Simulation summary

PBEsol ΔSCF on r2SCAN+rVV10 geometries gives a C atom (in C12H30N4W; bonded to 3 H and C; 2.4 Å above the adsorbate-free surface's top heavy atom; one of 3 alike) of reacted W(NtBu)2(NMe2)2 (turned into C12H31N4OW (with OH from the slab, on Hf and O)) on hydroxylated monoclinic HfO2(-111) surface (2.3 terminal OH/nm², 2.3 bridging OH/nm²) (coverage 0.57 per nm²) (remark: its lab check passed, but had no case like this; other products may be lower) a C 1s BE (vs. E_vac of the adsorbate-free surface, one-point calibration to experiment) of 289.31 eV.